Computed values

When YAu<sub>3</sub>Zn<sub>9</sub> [C2/m] is calculated with r²SCAN, the interband ε2 (3 eV) is 13 and the interband ε2 (5 eV) is 5.6.
When Sr2PaCl8 [C2/m] is calculated with r2SCAN+rVV10 shifted to the HSE06 gap, the onset of direct absorption at 1 per μm is 4.66 eV, the calculated onset above band gap is 1.34 eV, the onset of direct absorption at 10 per μm is 6.46 eV, the direct absorption at 589 nm is 0.00 per μm and the efficiency of an ideal solar cell 0.5 μm thick by direct absorption is 0.3 %.
When Zr2Pd [I4/mcm] is calculated with r²SCAN, the nearest neighbours (Pd–Pd) is 2.71 Å and the nearest neighbours (Zr–Pd) is 2.86 Å.
We ran r²SCAN on NbSiO4 [I41/amd] and found that its electrons per atom (filled shells, Nb 4d) is 2.7, its band centre from the valence band top (filled shells, Nb 4d) is -5.47 eV, its electrons per atom (filled shells, Si 3p) is 0.8, its band centre from the valence band top (filled shells, Si 3p) is -7.93 eV, its electrons per atom (filled shells, O 2p) is 5.0 and its band centre from the valence band top (filled shells, O 2p) is -6.49 eV.